1. SrGeF6 (Fm-3m): SCAN+rVV10 volume 18.4 A^3/atom